CuAl (C2/m), W on Cu's site, the 2a Cu site, cell with β = 125° by r²SCAN (remark: not checked against measurements) → formation energy relative to that of W's most stable site (extreme Cu-rich limit, where a native defect costs no energy) 0.77 eV, formation energy relative to that of W's most stable site (extreme Al-rich limit, where a native defect costs no energy) 0.77 eV, formation energy relative to that of W's most stable site (chemical potentials midway between their two extremes) 0.77 eV
Al3Zr (I4/mmm), W on Al's site, the 4c Al site, D023 structure by r²SCAN (remark: not checked against measurements) → formation energy relative to that of W's most stable site (extreme Al-rich limit, where a native defect costs no energy) 2.71 eV, formation energy relative to that of W's most stable site (extreme Zr-rich limit, where a native defect costs no energy) 0.14 eV, formation energy relative to that of W's most stable site (chemical potentials midway between their two extremes) 0.84 eV
TiSi2 (Cmcm), W on Ti's site by PBEsol (remark: not checked against measurements) → formation energy relative to that of W's most stable site (extreme Ti-rich limit, where a native defect costs no energy) 0.25 eV, formation energy relative to that of W's most stable site (extreme Si-rich limit, where a native defect costs no energy) 0.00 eV, formation energy relative to that of W's most stable site (chemical potentials midway between their two extremes) 0.00 eV